First-principles data

compound & functional & remark & standard reduction potential vs SHE [V] \\
\hline
the aqueous half-reaction [WO2F4]²⁻ + e⁻ ⇌ [WO2F4]³⁻ & PBE0-D3(BJ)/SMD//B3LYP-D4 with 12 explicit outer waters & the method's mean absolute error on like measurements is 0.19 V & -1.28 \\